DFT results

| Crystal | Case | Method | Remark | Thermodynamic threshold (T = 0 K) [eV] |
|---|---|---|---|---|
| free-electron attachment to vapor-phase C₂H₅F releasing one hydrogen atom and leaving CH₂FCH₂⁻ as a loosely bound adduct of its fragments | parent molecule: fluoroethane | CCSD(T)//ωB97X-D3(BJ) | not checked against measurements | 2.47 |
| gas-phase dissociative ionization e⁻ + SiMe2(nBu) → SiMe(nBu)⁺ + CH3 + 2 e⁻ | - | PBE0-D3(BJ)//ωB97X-D3(BJ) | not checked against measurements | 9.70 |
| the gas-phase dissociative ionization e⁻ + NbF4(NCO) → NbF3(NCO) + F⁺ + 2 e⁻ | - | B2GP-PLYP-D3(BJ)//ωB97X-D3(BJ) | not checked against measurements | 22.58 |
| gas-phase ion-pair formation e⁻ + BiPh3 → BiPh2⁺ + Ph⁻ + e⁻ | - | r²SCAN-D4//ωB97X-D3(BJ) | not checked against measurements | 8.23 |
| gas-phase ion-pair formation e⁻ + Te(vinyl)2 → Te(vinyl)⁻ + C2H3⁺ + e⁻ | - | r²SCAN-D4//ωB97X-D3(BJ) | not checked against measurements | 9.27 |
| the gas-phase dissociative electron attachment e⁻ + CHF=CF → C2F2 + H⁻ | parent molecule: 1,2-difluorovinyl radical | r²SCAN-D4//ωB97X-D3(BJ) | not checked against measurements | 2.32 |
| ion-pair production in the gas phase (e + CH₂FCF₂ → C₂HF₃⁺ + H⁻ + e) | parent molecule: 1,1,2-trifluoroethyl radical | CCSD(T)//ωB97X-D3(BJ) | not checked against measurements | 11.16 |
| gas-phase ion-pair formation e⁻ + MoCpH2 → MoH2⁺ (rearranged) + Cp⁻ + e⁻ | - | PBE0-D3(BJ)//ωB97X-D3(BJ) | not checked against measurements | 8.74 |